TaNbN2 (Cm) / GGA-PBE / unit cell dimension a: 7.723 Å / lattice parameter b: 2.956 Å / length of lattice vector c: 7.724 Å / mass density: 11.46 g cm⁻³ / average nearest-neighbor distance ⟨dNN⟩: 2.228 Å / β (conventional cell): 96.96 deg